Simulation summary

Compound, Symmetry, System, Functional, Remark, Result
Bi₂Sb₂S₃, R3̄m, "neutral S antisite on the Sb site, 28-atom simulation cell, with respect to the elemental phases", DFT (LDA), doubtful: it includes the strain energy of another functional's geometry, formation energy -0.05 eV
LaGeI, P3̄m1, "neutral interstitial Ge, 24-atom simulation cell, with respect to the elemental phases", HSE06+D3(BJ), doubtful: it includes the strain energy of another functional's geometry, formation energy 2.17 eV
CaYSe₂F, P4/nmm, "neutral vacant Se site (next to 1 Y), 30-atom simulation cell, with respect to the elemental phases", DFT (LDA), doubtful: it includes the strain energy of another functional's geometry, formation energy 2.19 eV
Na₃WO₃F₃, R3, "neutral vacant Na site (site 2 of 3), periodic cell with 30 atoms", DFT-r2SCAN, -, average outward relaxation of the first-neighbor shell around the defect 0.127 Å; maximum atomic displacement in the host lattice 0.200 Å
Mg10LaPd2, P-1, "neutral Mg vacancy (8-fold site), 26-atom cell, from the pure elements", DFT-PBEsol, doubtful: it relaxed to a cell whose proportions differ from the given one's by over 8%, formation energy 0.70 eV
Ga₂AsBi(110), I4̄2d, d_slab = 6.4 Å, DFT-PBEsol, doubtful, work function φ 4.59 eV
TlCO₂H, -, "(001)-oriented film, about 9 Å thick, with sulfur in place of the outermost oxygen", DFT-PBEsol, -, out-of-plane distance between the outermost atoms 8.521 Å; nearest-neighbour distance from a substitution site to the rest of the slab 1.696 Å
Ag2SiAs2, I-42d, -, vdW-DF3-opt2, doubtful: it includes the strain energy of another functional's geometry, formation enthalpy 0.06 eV atom⁻¹